Simulation summary

Task: estimate the DFT-LDA result for MgBaS₂O₈ [P-3m1].
Answer: ΔE_f -2.53 eV atom⁻¹

Task: estimate the DFT (PBEsol) result for TlPS₂Se₂ [C2].
Answer: ΔE_f -0.16 eV atom⁻¹

Task: estimate the AM05 result for barium indate [P4/mmm].
Answer: ΔE_f -2.08 eV atom⁻¹

Task: estimate the DFT (PBEsol) result for RuVMoC [P-3m1].
Answer: ΔE_f -0.21 eV atom⁻¹

Task: estimate the r2SCAN meta-GGA result for LaAg₂Ca [Fm-3m].
Answer: ΔE_f -0.31 eV atom⁻¹

Q: What does MS2 give for Hf2PdN [P63/mmc]?
A: The ΔE_f is -1.16 eV atom⁻¹.

Task: estimate the r²SCAN+D3(BJ) result for Cu₂Si₂S₃O₃ [Pmm2].
Answer: ΔE_f -1.16 eV atom⁻¹

Task: estimate the OFR2 result for MoVTi₂N₄ [P-6m2].
Answer: ΔE_f -1.36 eV atom⁻¹